Computed values

crystal & case & theory & remark & transition level above valence band of amorphous In2O3 (+2/+1) [eV] \\
\hline
an O vacancy with added NH near the interface of amorphous HfO2 on amorphous In2O3 & 5.4 Å into the amorphous HfO2 from interface 1 & r²SCAN & one site in one model; a metastable level in HSE06; the passivant doesn't stay bonded at the defect; the defect moves or rebonds away from this site; a nearby site is lower; a lower state of another sort isn't counted; includes a wider rearrangement of the stack; the same calculation in HSE06 missed its lab check & 0.96 \\